Calculated properties

| Formula | Case | Theory | Remark | Energy relative to AbbA BccB stacking [meV per unit cell] | Interlayer spacing between the facing atomic planes [Å] |
|---|---|---|---|---|---|
| bilayer GaS (parallel orientation) at sliding coordinate 0.5 (0 = AbbA BccB, 1 = AbbA CaaC) | in-plane lattice strained -4% along both axes, site letters run upward, cations lowercase and anions uppercase | LDA | not checked against measurements | 10.15 | 3.200 |